{"compound": "tetragonal CrPt2In", "space_group": "No. 123", "system": "(001) biaxial strain, ε_∥ = +2.4%, ε_⊥ = 0", "method": "MN15-L", "calculated band gap [eV]": 0.0}
{"compound": "V2NbCu3", "space_group": "P4/mmm", "method": "hybrid DFT (HSE06)", "calculated band gap [eV]": 0.0}
{"compound": "rhombohedral BiAlO3", "space_group": "R3c", "system": "+2.4% uniaxial strain along [11-20], other dimensions held", "method": "DFT-PBEsol", "calculated band gap [eV]": 2.7}
{"compound": "HfSn2PtS8", "space_group": "C2/m", "method": "DFT (r2SCAN)", "calculated band gap [eV]": 0.9}
{"compound": "Cs2LiYI6", "space_group": "Fm-3m", "system": "+2% uniaxial strain along [110]", "method": "WC", "calculated band gap [eV]": 2.9}
{"compound": "monoclinic Co2Pd2Ni3", "space_group": "No. 8", "system": "+3% [010]/[100] shear strain", "method": "hybrid DFT (HSE06)", "calculated band gap [eV]": 0.0}
{"compound": "cubic ReCo2Si", "space_group": "No. 225", "system": "with the lattice vectors of MnCo2Si", "method": "hybrid DFT (HSE06)", "calculated band gap [eV]": 0.0}
{"compound": "orthorhombic ScHfAu4Si2", "space_group": "No. 38", "method": "HSE12s+SOC", "calculated band gap [eV]": 0.0}
{"compound": "monoclinic Hf2NbS5Te", "space_group": "No. 8", "system": "uniaxial [100] strain of -1.5%", "method": "DFT (LDA)", "calculated band gap [eV]": 0.0}
{"compound": "trigonal HfPt3Se5Te3", "space_group": "No. 156", "method": "hybrid DFT (HSE06)", "calculated band gap [eV]": 0.0}
{"compound": "orthorhombic C4H10NO5Re", "space_group": "No. 29", "method": "HSE06+D3", "calculated band gap [eV]": 5.3}
{"compound": "triclinic ordered Hf0.25Zr0.75O2", "space_group": "No. 1", "system": "under biaxial strain of +0.75% in the (001) plane", "method": "HSE06@PBE", "calculated band gap [eV]": 5.8}
{"compound": "tetragonal HfTaMo2Ge2", "space_group": "No. 99", "method": "hybrid DFT (HSE06)", "calculated band gap [eV]": 0.0}
{"compound": "keatite (SiO2)", "space_group": "P43212", "lab value": "SiO2 (phase not stated): band gap 9.0 eV (300 K)", "method": "TASK", "calculated band gap [eV]": 8.6}
{"compound": "monoclinic AgAuCdO2", "space_group": "No. 15", "method": "hybrid DFT (HSE06)", "calculated band gap [eV]": 1.1}
{"compound": "GaAlS2", "space_group": "I4/mcm", "method": "MN12-SX", "calculated band gap [eV]": 1.2}